Computed values

PBEsol run on Li2BiNbO6 (R3), +0.5% uniaxial strain along [0001] finished: strain energy = 0.101 meV per atom, uniaxial normal stress (compression negative) = 0.890 GPa
PET-OMat-S (machine-learned potential) run on MnNiF4 (Cmmm), +2% biaxial strain in the (001) plane finished: strain energy = 4.352 meV per atom, ⟨σ∥⟩ (tension positive) = 2.696 GPa
CHGNet 0.3.0 (machine-learned potential) run on Co4 Fe5 Pd1 (P4/mmm), ε_biax = -1% in the (001) plane finished: strain energy = 0.278 meV per atom, ⟨σ∥⟩ (tension positive) = -0.394 GPa
PET-MAD-S 1.6 (machine-learned potential) run on TiWO5 (Pm), -2.4% uniaxial strain along [001] finished: strain energy = 2.583 meV per atom, uniaxial normal stress (compression negative) = -3.064 GPa
PET-OMat-S+D3(BJ) (machine-learned potential) run on Hf3ZrS4Se4 (P3m1), +0.8% biaxial strain in the (0001) plane finished: strain energy = 1.383 meV per atom, ⟨σ∥⟩ (tension positive) = 1.184 GPa
PBE run on half-Heusler HfNiSn (F-43m), -1.5% uniaxial deformation along [111] finished: strain energy = 2.571 meV per atom, uniaxial normal stress (compression negative) = -2.847 GPa
PBEsol+SOC run on Cd3 S2 Se1 (P-3m1), +1.5% biaxial strain in (10-10), no Poisson relaxation (remark: doubtful: it includes the strain energy of another functional's geometry) finished: strain energy = 6.551 meV per atom
rigid-ion Morse (force field) run on O6 Sr2 Ti1 Zr1 (I4/m), +1.5% biaxial strain in (001), no Poisson relaxation finished: strain energy = 6.249 meV per atom, ⟨σ∥⟩ (tension positive) = 4.913 GPa
SevenNet-0+D3(BJ) (machine-learned potential) run on Hf1 O6 Pb2 Ti1 (Pmm2), ε_biax = +0.5% in the (100) plane finished: strain energy = 0.451 meV per atom, ⟨σ∥⟩ (tension positive) = 1.042 GPa
PBEsol run on Ba1 O18 W6 (P6mm), ε_biax = -1.5% in the (0001) plane (remark: doubtful) finished: strain energy = 9.925 meV per atom
PBEsol run on O3 Pb1 Zr1 (Amm2), ε_biax = +2% in the (001) plane finished: strain energy = 9.022 meV per atom, ⟨σ∥⟩ (tension positive) = 4.994 GPa
r2SCAN run on Mo2 S1 Se3, 2D sheet, both in-plane lattice constants changed by +0.75% finished: strain energy = 1.480 meV per atom, mean normal membrane stress (tension positive) = 1.117 N/m
MACE-MPA-0 (machine-learned potential) run on Cd2 Mg1 O4 Zn1 (Pm), +1% uniaxial deformation along [001] finished: strain energy = 0.394 meV per atom, uniaxial normal stress (compression negative) = 0.888 GPa
LDA run on Ga6 K1 Na3 (I4mm), +3% biaxial strain in (001), no Poisson relaxation (remark: doubtful) finished: strain energy = 12.73 meV per atom
MACE-MPA-0 (machine-learned potential) run on MnTiO3-II, -2.25% biaxial strain in (0001), no Poisson relaxation finished: strain energy = 15.31 meV per atom, ⟨σ∥⟩ (tension positive) = -9.949 GPa
PBE+D3 run on cubic perovskite RbZnF3 (Pm-3m), +2% biaxial strain in (110), no Poisson relaxation finished: strain energy = 5.465 meV per atom, ⟨σ∥⟩ (tension positive) = 2.835 GPa